First-principles data

Formula  Space group  System  Method  Remark  Result
alpha-NbO2  I41/a  interstitial Cu  r²SCAN  this charge state isn't settled  Bader charge on Cu for defect charge state q = +3 0.81 e; Bader charge on Cu for defect charge state q = +1 0.81 e; Bader charge on Cu for defect charge state q = -1 0.77 e
a-MgSiO<sub>3</sub>  -  one He atom, at one cell's bottleneck, in a ring of 3 Mg, 3 Si and 6 O atoms, centred 1.73 Å from the nearest atom of the undisturbed glass, closest contact He to Mg 1.93 Å  r²SCAN+rVV10  not checked against measurements; a learned potential made the glass  permeation energy barrier ΔE<sub>perm</sub> (top of the easiest pathway through the glass, with the free gas as zero) 1.12 eV; E<sub>TS</sub> − E<sub>min</sub> for diffusion (TS: highest point of the easiest path through the glass, min: lowest-energy site) 1.15 eV; zero-point energy (ZPE) correction to the energy barrier for permeation 0.08 eV
dissociation of adsorbed Si<sub>2</sub>H<sub>6</sub> into adsorbed SiH<sub>3</sub>SiH<sub>2</sub> and H on the F-covered, Si-terminated Mo<sub>3</sub>Si(110) surface (17.7 F nm⁻²)  -  1.35 nm² cell  optB88-vdW//rev-vdW-DF2  the same calculation in rev-vdW-DF2 missed its lab check on clean surfaces' barriers; the surface itself rearranges; the layer rearranges into a higher form than its reference, and a lower one may exist; it binds differently on the clean surface  transition-state energy relative to that on the clean surface, both referenced to the gas phase 3.35 eV
the aqueous cleavage of the Si-N bond of SiF3-NHSiH3 (a cluster model of silicon nitride) by acid hydrolysis with H3O⁺  -  1 further explicit water, etchant at 1 mol/L, associative path  ωB97M-V/SMD//B3LYP-D4  this method missed its lab check; with so few waters the separated reactants lie too high, so the etchant seems too reactive  free energy of the pre-reaction complex with respect to the isolated reactants at 25 °C 32.3 kJ mol⁻¹; free energy of the Si–O bond-forming transition state TS1 relative to the isolated reactants at 25 °C 54.7 kJ mol⁻¹; relative free energy ΔG of the adduct IM1 at 25 °C (separated reactants taken as zero) 8.4 kJ mol⁻¹; Gibbs free energy change from the isolated reactants to the second transition state (hydrogen transfer) at 25 °C 31.2 kJ mol⁻¹; relative Gibbs energy of the adduct INT2 (25 °C, separated reactants as zero) 13.8 kJ mol⁻¹; free energy of TS3 with respect to the isolated reactants at 25 °C for Si–N bond cleavage with 2 hydrogen transfers 41.2 kJ mol⁻¹
amorphous HfO<sub>2</sub> surface at a coverage of 6.7 OH per nm²  -  N atom (bonded to 2 C and Mo, and to Hf of the surface) of intact adsorbed Mo(NMe2)4, coverage 0.84 per nm²  HSE06 ΔSCF on r²SCAN+rVV10 geometries  its lab check passed, but had no case like this; one small patch, and a learned potential made the glass; a lower magnetic state wasn't used; at best metastable, as a reacted form is lower  N 1s core ionization energy (relative to the vacuum level of the surface with no adsorbate, calibrated using one experimental peak) 402.31 eV
one Re atom on free-standing monolayer 1H-WSe2 with two neighbouring empty Se columns  -  -  RPBE on r²SCAN+rVV10 geometries  not checked against measurements; leaving the opening costs more  ΔE‡ for passage through the sheet, relative to the landing site 0.74 eV
polar orthorhombic (Pca21) Hf0.5Zr0.5O2 with Sr on 6.25% of the cation sites and compensating vacancies on 3.12% of the O sites  -  (111) film at 0% biaxial strain, one quasi-random Hf15Zr15Sr2O62 cell, uniform polarization reversal with oxygen crossing the cation planes, through Pbcm  r²SCAN  not checked against measurements  polarisation switching barrier 141.1 meV per formula unit; ΔE(reversed − initial), same dopant site occupancy 0.7 meV per formula unit; spontaneous polarization P<sub>s</sub> (half the switched charge along c) 63.6 μC cm⁻²
reaction HCOOH* → HCO* + OH* on Ru(10-15) precovered with 2.2 tmm per nm²  -  1.35 nm² cell, tmm: trimethylenemethane  harmonic transition-state theory on r²SCAN+rVV10//rev-vdW-DF2  the same calculation in rev-vdW-DF2 missed its lab check on clean surfaces' barriers; the layer rearranges into a lower form than its reference; an adsorbed state may be short-lived; the layer has a lower arrangement that the search missed; counts from the reactant's rearranged layer; the search may have missed a lower arrangement of the layer  lg(k<sub>fwd</sub>/s⁻¹) at 200 °C 7.1; lg(k<sub>fwd</sub>/s⁻¹) at 300 °C 8.2; lg(k<sub>fwd</sub>/s⁻¹) at 400 °C 9.0
Al<sub>2</sub>MgO<sub>4</sub>  Fd-3m, cubic  spinel structure, in tension along [110], other stresses relaxed  PBEsol  -  true stress in tension at 1% strain 2.57 GPa; true stress in tension at 2.5% strain 6.17 GPa; true stress in tension at 5% strain 11.5 GPa; true stress in tension at 7.5% strain 15.9 GPa; true stress in tension at 10% strain 19.3 GPa; true stress in tension at 12.5% strain 21.4 GPa
2H-MoTe2 (P63/mmc) with V on 4.17% of the Mo sites (5.4×10²⁰ cm⁻³)  -  bulk layered crystal, periodic array of neutral dopants, at the undoped r2SCAN+rVV10 lattice  r²SCAN on r²SCAN+rVV10 geometries  the same calculation in HSE06 missed its lab check  change in conductivity effective mass on including SOC (pristine host, rigid-band model, same hole density) -1 %
C-type Y<sub>2</sub>O<sub>3</sub>  -  Al–H defect pair (Al<sub>Y</sub>–H<sub>i</sub>), charge +2, spin 1/2, on the Y site with 6 O at a mean 2.28 Å, about C1 symmetry, nucleus: Y with 6 O at 2.23 to 2.37 Å, 2.25 Å from the atom with the most spin  r²SCAN on HSE06 geometries  the isotropic part lacks core polarization  ⁸⁹Y Fermi contact coupling a<sub>iso</sub> 8.61 MHz; anisotropic ⁸⁹Y hyperfine parameter b (A∥ = a + 2b) 0.19 MHz
the reaction CHOH* → CH* + OH* on Sc/Si-terminated ScSi(010) (axes c < a < b)  -  -  r²SCAN+rVV10//rev-vdW-DF2  the same calculation in rev-vdW-DF2 missed its lab check  forward activation barrier from the adsorbed reactant 0.13 eV
Nb 6-atom cluster supported on TiN(111) with a complete NH layer occupying the next layer of N sites  -  -  r²SCAN+rVV10  an idealized termination; this method missed its lab check; reactions weren't searched for, so a lower one may exist  energy of the surface-bond-breaking configuration relative to the lowest-energy intact configuration -13.10 eV
Si  Fd-3m, cubic  As replacing Si at a full screw dislocation, Burgers vector 1/2⟨110⟩, line along ⟨110⟩, core structure: glide set, reconstructed with a double period, one defect per 15.4 Å of line  HSE06 on r²SCAN geometries  the same calculation in r2SCAN missed its lab check  defect–dislocation interaction energy at defect charge q = +1, with attraction counted as positive 0.08 eV
a bilayer of ZrSSe (Se-Zr-S from the bottom) on ZrS2 sliding from AbC AbC to AbC BcA stacking  -  sites lettered from the bottom, anions in capitals, strained to a common lattice  LDA  not checked against measurements  cell parameter a 3.631 Å; change in the electrostatic potential jump, upper minus lower vacuum 59.4 mV; switchable 2D polarization (half the absolute change in out-of-plane dipole moment per unit area) 0.263 pC/m; sliding activation energy out of AbC AbC stacking 46.48 meV per unit cell; areal energy barrier to sliding, leaving the AbC AbC stacking configuration 4.070 meV Å⁻²; energy barrier for sliding out of AbC BcA stacking 0.73 meV per unit cell
InAlP<sub>2</sub> (space group P-4m2) in which Be replaces 6.25% of the In atoms (6.8×10²⁰ cm⁻³)  -  ordered alloy, periodic array of neutral dopants, at the undoped r2SCAN lattice, no spin-orbit coupling  r²SCAN  the same calculation in HSE06 missed its lab check  hole Drude effective mass 0.668 m_e; intraband plasma frequency 1.19 eV
RhSi  Pnma, orthorhombic  Si-site Sn (SnSi), rich limits set by the pure elements or spontaneous vacancies, ignoring other compounds  PBEsol on r²SCAN geometries  not checked against measurements  solution energy of Sn under Rh-rich conditions, relative to bulk Sn -0.20 eV; solution energy of Sn under Si-rich conditions, relative to bulk Sn 1.57 eV
(110) MgF<sub>2</sub>  -  ligand transfer F* + GaCl3 → Cl* + GaFCl2, which hands Cl to a top Mg atom (originally bonded to 5 F), 1.58 nm² cell  ωB97M-V//r²SCAN+rVV10  r2SCAN+rVV10 missed its lab check on barriers; no saddle was found; the ligand ends on another atom  reaction barrier with respect to the adsorbed reactant 2.46 eV
amorphous InGaZnO_x (In/Ga/Zn molar ratio 1/1/2)  -  O atom (bonded to 3 In and 1 Zn; 2.68 Å from the defect) at interstitial H (charge -1; as a hydroxyl; nearest metals Zn at 2.4 Å, In at 2.6 Å, In at 2.7 Å, Ga at 2.9 Å and Zn at 2.9 Å)  LAK on r²SCAN geometries  such values missed their lab check; a learned potential made the glass; it may ionize in a larger cell; metals trap two of the electrons, and in HSE06 such forms are almost never as stable as charge +1; includes a lasting rearrangement of the glass; the sign means little, as η is near 1  ¹⁷O C_Q 1.39 MHz
GaAlAs<sub>2</sub> (space group P-4m2) in which Mg replaces 3.12% of the Ga atoms (3.4×10²⁰ cm⁻³)  -  ordered alloy, periodic array of neutral dopants, at the undoped r2SCAN lattice, no spin-orbit coupling  LAK on r²SCAN geometries  the same calculation in HSE06 missed its lab check  computed ΔE<sub>g</sub> on doping (host-like band edges) 0.002 eV
hydrogenated a-SiC containing 42 atom % H (Si<sub>40</sub>C<sub>44</sub>H<sub>60</sub> supercell)  -  reaction Si-H + CH3OH → Si-OCH3 + H2 of one molecule with one Si-H bond, mean over 3 typical bonds  r²SCAN on r²SCAN+rVV10 geometries  barely checked against measurements; the glass is a bond-switching model; probably about 0.2 eV too low, to judge by coupled cluster on molecules  transition-state energy relative to the gas-phase molecule and pristine glass 2.92 eV; activation energy relative to the molecule's lowest-energy state next to the bond 2.30 eV
O vacancy with one H inside, in amorphous SnZnO (cation ratio Sn:Zn = 2:1)  -  -  r²SCAN  a learned potential made the glass; not checked against measurements; leaves out levels buried in the valence band; some of its traps are shallow in r2SCAN, and may ionise in a larger cell  σ of the occupied KS defect level over sites, charge -1 0.44 eV
gallium zinc oxide (amorphous, 5 Ga per 1 Zn)  -  O atom (bonded to 3 Ga; 2.49 Å from the defect) at interstitial H (charge -1; as a hydroxyl; nearest metals Zn at 2.5 Å, Ga at 2.5 Å, Ga at 2.5 Å, Ga at 2.6 Å and Ga at 2.8 Å)  r²SCAN  such values missed their lab check; a learned potential made the glass; metals trap two of the electrons; includes a lasting rearrangement of the glass  ¹⁷O C_Q 3.76 MHz; asymmetry parameter η of the electric field gradient tensor 0.23
amorphous InGaZnO_x (In/Ga/Zn molar ratio 1/4/1)  -  O atom (bonded to 3 Ga; 2.67 Å from the defect) at interstitial H (charge -1; as a hydroxyl; nearest metals Zn at 2.4 Å, Ga at 2.4 Å, Ga at 2.4 Å, Ga at 2.5 Å and Ga at 2.7 Å)  r²SCAN  such values missed their lab check; a learned potential made the glass; metals trap two of the electrons, and in HSE06 such forms are almost never as stable as charge +1; includes a lasting rearrangement of the glass  ¹⁷O C_Q 4.72 MHz; asymmetry parameter η of the electric field gradient tensor 0.58